Computed values

A defect pair of yttrium-site aluminum and the oxygen self-interstitial (Al_Y–O_i) in cubic Y2O3 [Ia-3, No. 206] (charge +1, spin 1/2, on the Y site with 6 O at a mean 2.28 Å, about C1 symmetry, nucleus: Y with 6 O at 2.22 to 2.36 Å, 2.32 Å from the atom with the most spin) was studied in HSE06 (remark: this charge is never the stable one; the isotropic part lacks core polarization), where its ⁸⁹Y principal hyperfine coupling constant (smallest in magnitude) equals 5.33 MHz, its ⁸⁹Y principal hyperfine coupling constant (intermediate in magnitude) equals 5.54 MHz and its ⁸⁹Y hyperfine A-tensor eigenvalue of largest magnitude equals 5.88 MHz.
A defect pair of hafnium-site tantalum and hafnium-site yttrium (Ta_Hf–Y_Hf) in monoclinic HfO2 [P21/c, No. 14] (charge +1, spin 1/2, about C1 symmetry, nucleus: Y with 7 O at 2.16 to 2.37 Å, part of the defect, 2.37 Å from the atom with the most spin) was studied in HSE06 (remark: the isotropic part lacks core polarization), where its ⁸⁹Y principal hyperfine coupling constant (smallest in magnitude) equals 2.04 MHz, its ⁸⁹Y principal hyperfine coupling constant (intermediate in magnitude) equals 2.68 MHz and its ⁸⁹Y hyperfine A-tensor eigenvalue of largest magnitude equals 2.89 MHz.